{"compound": "Cu4SnZr", "space_group": "F-43m", "method": "DFT-LDA", "density of states within about 0.2 eV of the Fermi level [states/eV per atom]": 0.907}